Calculated properties

Formula & Space group & Case & Theory & E_surf [J m-2] \\
\hline
Y5Cu4Ga & P4/mmm & (110) surface, slab thickness = 4.9 Å & DFT (PBEsol) & 1.18 \\
MgCd2Se3 & Imm2 & (010) surface, slab thickness = 12.8 Å & DFT (r2SCAN) & 0.38 \\